Formula & Symmetry & Case & Theory & Formation energy before geometry optimization [eV] & Total moment difference (final − initial) [Bohr magnetons] \\
\hline
YNiGa₄ & Cmcm & V_Ga×, 4c position, (x, y, z) = (0, 0.57, 0.25), gallium-rich environment & DFT-r2SCAN & 1.02 & 0.0 \\
LaNi2P2 & I4/mmm & neutral Ni vacancy, Ni-rich & DFT-r2SCAN & 1.16 & 0.0 \\